{"compound": "amorphous SiO2 with 4.1 OH/nm²", "system": "band of the Si-O stretch of OH bonded to Si (the 3rd highest in wavenumber of 3 such; one mode per cell) at the reacting site before the step O-H* + O-SiMe2(NMe2)* → (O)2SiMe2* + HNMe2 (earlier: SiMe2(NMe2)2 binds at O-H and loses NMe2 as HNMe2), A_cell = 1.5 nm²", "method": "PBEsol", "remark": "such values missed their lab check in r2SCAN+rVV10; one small patch, and a learned potential made the glass", "ν̃_harm [cm-1]": 909}